* TiO2, (100) film, about 9 Å thick, with Te for the outermost O: PBE WF 4.63 eV
* ZrTiSi2 (space group P21/m), (010) surface, 5.5 Å film: PBEsol WF 3.94 eV
* ordered TaAs0.5P0.5(010) surface (space group No. 44), 5.1 Å film: PBEsol WF 4.60 eV
* TiMoN2(10-10) surface (space group No. 164), 9.8 Å film: PBE WF 4.24 eV
* SbGaSe2Te (space group No. 160), two-dimensional structure, 3 layers: optB88-vdW (remark: doubtful) WF 4.42 eV
* Ge4P2BrCl, Se substituting for Cl in a sheet, 1 in 4: PBEsol (remark: doubtful) WF 5.38 eV
* Pd6Ge2Si(10-10) surface (space group No. 189), 17.4 Å film: PBE WF 4.63 eV
* elemental tin, slab model of the (100) surface, about 9 Å thick, with Si for the outermost Sn: PBE WF 4.65 eV
* SnSb2Se2Te2 (space group No. 160), two-dimensional structure, 2 layers: vdW-DF-cx (remark: doubtful) WF 4.17 eV
* Co5Pt(001) surface (space group No. 10), 18.4 Å film: PBEsol WF 5.20 eV
* Pt2GaSb(100) surface (space group No. 31), 5.7 Å film: PBE WF 4.80 eV
* PtNiGeSi(100) surface (space group No. 31), 5.2 Å film: RPBE WF 4.24 eV